| Compound | Space group | Case | Functional | Remark | Result | experimental value |
|---|---|---|---|---|---|---|
| NpN | P6_3mc | - | HSE06 | - | largest single-site spin moment (m_max) 3.174 μ_B; ΔE relative to the B1 phase 45.23 meV atom⁻¹ | NpN (Fm-3m): ordered moment 1.4 μB (for Np) |
| Cs2PtTeO6 | P-3m1 | - | PBEsol | without LO-TO splitting | highest optical phonon frequency at Γ 680 cm⁻¹ | - |
| RuAg6Pd2 | Immm | - | PBEsol | doubtful | ΔEf 0.21 eV per atom | - |
| Pd2AuSn | Pmmm | - | r2SCAN | - | V/N 16.9 A^3/atom | - |
| YCrPt6 | P4/mmm | - | LDA | - | minimum optical phonon frequency ω_min at the Γ point (imaginary modes negative) 85.03 cm⁻¹ | - |
| MgCN2 | R-3m | - | B3LYP | - | theoretical band-gap energy 5.51 eV | - |
| CoP2O6 | P-31m | constrained to the CoAs2O6 lattice | SevenNet-l3i5 (machine-learned potential) | - | compression modulus 74 GPa | - |
| Cs2MnF5 | P4/mmm | biaxially strained by +0.5% in the (001) plane | LDA | not the ground state | net magnetization 0.50 μB/atom | - |
| ZrTiWTe6 | P-31m | - | PET-MAD-S 1.6 (machine-learned potential) | doubtful: it includes the strain energy of another functional's geometry | ΔEf -0.57 eV per atom | - |
| Y2Mn2Ga2B | C2/m | - | r2SCAN | - | minimum first-shell coordination distance d_min of Ga 2.447 Å; longest center-to-vertex distance in the Ga coordination polyhedron 2.589 Å | - |
| cubic RbCdF3 | Pm-3m | - | PBEsol | - | V/N 17.3 A^3/atom | - |
| CdZn4Se5 | I-4m2 | - | optB88-vdW | doubtful: it includes the strain energy of another functional's geometry | ΔEf -0.67 eV per atom | - |
| SiGe3 | P3m1 | - | PBEsol | - | V/N 22.0 A^3/atom | - |
| Y2NbVO8 | I-4m2 | biaxially strained by +0.5% in the (110) plane | PET-OMAD-S (machine-learned potential) | - | V/N 13.8 A^3/atom | - |
| In4PN2Sb | I-4 | - | PBEsol | - | ΔEf 0.06 eV per atom | - |
| Ca5MnSe6 | C2/m | - | r2SCAN | - | net magnetization 0.42 μB/atom | - |
| MnFeCo2Ni4 | Pmm2 | on the lattice of MnFePd2Ni4 | PBEsol | - | net magnetization 1.49 μB/atom | - |
| ZrSn2PtSe8 | P2/m | - | LAK | - | theoretical minimum direct energy gap 0.854 eV | - |
| C15H10O2 | P-1 | under an applied pressure of 1.5 GPa | non-SCC DFTB+LJ (tight binding) | doubtful | reciprocal of the direction-averaged inverse hole effective mass 9.021 m0 | - |
| CuGeSiP3 | Cc | - | PBEsol | - | V/N 18.4 A^3/atom | - |
| Ba2ZrS2Te2 | I4/mmm | - | SevenNet-0 (machine-learned potential) | - | modulus of rigidity (Hill average) 13.07 GPa; aggregate Young's modulus Y (VRH) 35.23 GPa; elastic tensor component C11 84.94 GPa; elastic tensor component C12 35.90 GPa; elastic tensor component C13 19.42 GPa; elastic tensor component C33 47.80 GPa | - |
| Hf2S | P6_3/mmc | - | r2SCAN+rVV10 | doubtful | near-Fermi-level density of states (DOS, window half-width ≈ 0.2 eV) 0.421 states/eV per atom | - |
| Cr3Cu | Cmmm | - | PBEsol | - | polycrystalline transverse sound velocity 3.262 km/s; elastic Debye temperature θD 487.1 K | - |
| Mn2Ni5Si | Pbam | - | MACE-MPA-0 (machine-learned potential) | without LO-TO splitting | highest optical phonon frequency at Γ 347 cm⁻¹ | - |
| RbPbBr3 | Pnma | - | PBEsol | - | reciprocal of the direction-averaged inverse hole effective mass 1.391 m0 | - |
| Y2FeAu | P4/mmm | - | HSE06 | - | theoretical band-gap energy 0.00 eV | - |
| La6HfSc2 | C2/m | C2/m ordering, 67% unlike pairs | PBEsol | - | V/N 29.6 A^3/atom | - |
| AgCuAl2S4 | I-42m | under an applied pressure of 15 GPa | PBEsol | - | reciprocal of the direction-averaged inverse hole effective mass 0.533 m0 | - |
| Ti2Ni4ZnAl | P-3m1 | constrained to the Hf2Ni4ZnAl lattice | r2SCAN-L | - | near-Fermi-level density of states (DOS, window half-width ≈ 0.2 eV) 0.830 states/eV per atom | - |
| Ag5GaAs | P4/mmm | - | r2SCAN | - | ΔEf 0.08 eV per atom | - |
| SrCdSCl2 | P2/m | - | r2SCAN+rVV10 | - | D_calc 3.893 g/cm³; average nearest-neighbor distance 2.733 Å; length of lattice vector a 7.069 Å; lattice parameter b 4.057 Å; lattice parameter c 9.397 Å; angle β between the conventional lattice vectors a and c 106.4 degrees | - |
| HfMn2Zn3 | P4/mmm | constrained to the HfTi2Zn3 lattice | HSE06 | doubtful: the k-mesh, or the interpolation on it, may be too coarse | modulus of rigidity (Hill average) 41.36 GPa; aggregate Young's modulus Y (VRH) 108.1 GPa; elastic tensor component C11 113.2 GPa; elastic tensor component C12 98.40 GPa | - |